PET-MAD-S 1.6 (machine-learned potential) predicts that YAlN2 in P-4m2, no. 115 has a ΔHf of -1.5 eV per atom.
DFT (PBE) gives shandite-type Rh3Pb2Se2 (remark: doubtful: it includes the strain energy of another functional's geometry) a ΔHf of -0.3 eV per atom.
DFT (PBEsol) gives Sc3YAl2N6 in C2/m, no. 12 a ΔHf of -1.6 eV per atom.
When NiAl3 (orthorhombic, Pnma) is measured, the formation enthalpy is -36 kcal/mol (298 K). r2SCAN meta-GGA gives NiAl3 in R-3m, no. 166 a ΔHf of -0.2 eV per atom.
MACE-MPA-0 (machine-learned potential) gives Pb2CuIn in P4/mmm a ΔHf of 0.2 eV per atom.
PET-OMat-S (machine-learned potential) predicts that Sc2GaN3 in P-3m1, no. 164 has a ΔHf of -1.3 eV per atom.
MACE-MPA-0 (machine-learned potential) gives ordered NiGe0.25Si0.75 in Pm, no. 6 a ΔHf of -0.5 eV per atom.
PET-OMAD-S (machine-learned potential) gives GePb4C in P3m1, no. 156 a ΔHf of 0.6 eV per atom.
r2SCAN meta-GGA predicts that Ba2SnZrO6 in P4/mmm, no. 123 (remark: doubtful: it includes the strain energy of another functional's geometry) has a ΔHf of -3.1 eV per atom.
DFT (PBEsol) gives ordered Sn0.1Si0.4Ge0.5 in I-4m2, no. 119 (remark: doubtful: it includes the strain energy of another functional's geometry) a ΔHf of 0.1 eV per atom.
DFT (PBE) predicts that ScInAlN3 in P3m1, no. 156 (remark: doubtful: it includes the strain energy of another functional's geometry) has a ΔHf of -0.8 eV per atom.
r2SCAN+D3(BJ)+SOC gives AlGa3P3As in Cm, no. 8 (remark: doubtful: it includes the strain energy of another functional's geometry) a ΔHf of -0.5 eV per atom.
Experimentally, SrTiO3 (Pm-3m) has a formation enthalpy of -398.9 kcal/mol. SevenNet-l3i5 (machine-learned potential) gives SrTiO3 in P4/mbm, no. 127 a ΔHf of -3.1 eV per atom.
PET-OMAD-S (machine-learned potential) gives ZnPbSSe in P3m1, no. 156 a ΔHf of -0.5 eV per atom.
DFT (PBE) gives Hf3NbO8 in I-42m a ΔHf of -3.1 eV per atom.
PBE+D3(BJ) gives ordered AlSe0.5S0.5 in Cm, no. 8 a ΔHf of -0.8 eV per atom.